1. ilmenite-type LiNbO3, -1.2% biaxial strain in the (0001) plane: HSE06@PBE computed E_g (direct) 5.935 eV [expt.: unstrained LiNbO3 (R3c): smallest direct gap 3.8 eV (single crystal, optical absorption)]
2. Ni-Cu compound NiCu9 (P-6m2, hexagonal), +1% uniaxial strain along [11-20]: DFT-PBEsol volume 11.3 Å^3/atom
3. rock-salt MgO: DFT-PBE computed E_g (direct) 4.461 eV [expt.: band gap 7.6 eV]
4. Ge2SSe (Amm2): SevenNet-l3i5 (machine-learned potential) (remark: doubtful: it includes the strain energy of another functional's geometry) ΔE_f -0.19 eV atom⁻¹
5. In3GaSb4 (P-43m): r2SCAN+rVV10 (remark: without LO-TO splitting) highest optical phonon frequency at Γ 194 cm⁻¹
6. BaCu2SnSe4 (Ama2), -3% biaxial strain in the (001) plane: DFT-PBE distance from tin to the furthest atom in its first coordination sphere 2.592 Å, out-of-plane strain ε_⊥ for the (001) orientation 1.961 %
7. Ga2NCl (P3m1, trigonal): rVV10 volume 20.0 Å^3/atom
8. fluorite-type CoSi2: DFT-PBE stiffness matrix element C44 85.53 GPa [expt.: C44 84 GPa (single crystal, 298 K, ultrasonic)]
9. Cu3CoNi2P3 (copper cobalt nickel phosphide) (Amm2, orthorhombic): DFT-PBE volume 11.9 Å^3/atom
10. CoPd3B2 (cobalt palladium boride) (Fmm2, orthorhombic): DFT-PBE ΔE_f 0.00 eV atom⁻¹
11. Ag-Cu-In compound Ag3Cu3In2 (Pmm2, orthorhombic): PET-OMat-S (machine-learned potential) (remark: without LO-TO splitting) highest optical phonon frequency at Γ 185 cm⁻¹
12. ordered In0.25Ga0.25Al0.5N (P3m1, trigonal), +1% biaxial strain in the (11-20) plane: DFT-PBE computed E_g (direct) 0.968 eV